transition-state theory on HSE06-D3(BJ)//r2SCAN+rVV10 gives the reaction Mo(CO)6 → Mo(CO)5* + CO at a full inhibitor layer of trimethoxy(propyl)silane (bound by Si(nPr)(OMe)3 + H* → SiC5H13O2* + CH4O; 2.8 per nm²), less one molecule per cell, on non-crystalline SiO₂ with 4.1 surface OH groups per square nanometer (1.45 nm² cell, gas at 10 Pa) (remark: not checked against measurements; one patch of a glass that a learned potential made; the slab has a lower form; with estimated vibrations) an Arrhenius activation energy Ea with the adsorbed state as initial state, T = 250 °C of 1.26 eV, a log k (base 10, k in s⁻¹) for the surface reaction from the adsorbed state at 250 °C of -0.4, a log10 kr (reverse reaction, kr in s⁻¹) at 250 °C of 7.4 and a log10 of the reactive uptake coefficient at 250 °C of -10.8.